First-principles data

InGaZnO$_4$ in a low-density amorphous state at 5.53 g/cm³, O atom (of a hydroxyl; neighbours Zn at 2.05 Å (which has 3 O), In at 2.14 Å (5 O); H at 0.973 Å; 0.97 Å from the defect) at interstitial H (charge -1; as a hydroxyl; nearest metals Zn at 2.6 Å, In at 2.8 Å, Ga at 2.9 Å, Ga at 2.9 Å and In at 3.1 Å); r2SCAN (remark: such values missed their lab check; a learned potential made the glass; it may ionize in a larger cell; metals trap two of the electrons, and in HSE06 such forms are almost never as stable as charge +1); oxygen-17 quadrupolar coupling C_Q: -5.84 MHz; electric field gradient asymmetry parameter: 0.64